DFT results

PET-MAD-S 1.6 (machine-learned potential) run on trigonal GaB2As3 (P3m1, No. 156) finished: volume = 16.4 Å³/atom
rev-vdW-DF2 run on antimony oxybromide, atomically thin sheet finished: electron affinity = 5.20 eV
LAK run on rhombohedral Hf3Zr2C4N (R3m, No. 160) finished: density of states within about 0.2 eV of the Fermi level = 0.138 states/eV per atom
PBE+D3 run on orthorhombic Ag4In2SnSb (Pmm2, No. 25) finished: elastic Debye temperature = 133.4 K
GGA-PBE run on tetragonal Pb2AlTaO6 (P4/mmm, No. 123) finished: density = 9.492 g/cm³, mean distance to the nearest neighbour = 2.107 Å, lattice constant a = 3.986 Å, lattice constant c = 7.907 Å, mean distance from the Pb site to its 12 nearest neighbours = 2.819 Å
SCAN run on orthorhombic NaTlZn2F6 (Pmm2, No. 25), P = 5 GPa (remark: doubtful) finished: hole mass (harmonic mean over directions) = 1.169 m_e
r²SCAN run on orthorhombic Cd3F2Br2Cl2 (Fmmm, No. 69), +2% uniaxial deformation along [010] finished: energy relative to the unstrained cell = 1.374 meV/atom, uniaxial stress, positive in tension = 0.749 GPa
MACE-MPA-0 (machine-learned potential) run on Ce3Ga (Pm-3m), at 1 GPa (remark: without LO-TO splitting) finished: highest zone-center phonon frequency = 111 cm-1